Calculated properties

[r²SCAN] RbPt5Ge3 in Cmcm: theoretical density = 12.53 g/cm3, energy above the convex hull of competing phases = 3 meV atom⁻¹, E_coh = 4.98 eV atom⁻¹, total DOS at the Fermi energy = 0.35 per eV per atom
[r2SCAN+rVV10] Sc2SiTe in I41/amd, (001) surface: surface energy per unit area = 0.85 J/m²
[r²SCAN] Sc2Ti2O7 in C2/m: theoretical density = 3.44 g/cm3, energy above the convex hull of competing phases = 10 meV atom⁻¹, E_coh = 6.94 eV atom⁻¹
[r²SCAN] calcium metastannate in C2/m, no. 12: net spin moment = 0.00 μ_B/atom
[PBEsol] Ce₃NpO₈ in R3̄m, no. 166: bulk elastic modulus = 197 GPa
[r²SCAN] Ta₃In in Fm3̄m, no. 225, (110) surface: surface energy per unit area = 1.95 J/m²
[r²SCAN] La₃Ni₃Al in Cmcm, no. 63, (021) surface, no spin: surface energy per unit area = 0.92 J/m²
[r2SCAN, of the electrons alone, at long wavelengths] monoclinic hafnium(IV) oxide: RI = 2.131, refractive index anisotropy (Δn) = 0.083 [experiment: HfO2 (monoclinic, P21/c): refractive index 1.89 (film, at 630 nm, sputtered 180 min, 780 nm thick, spectrophotometry)]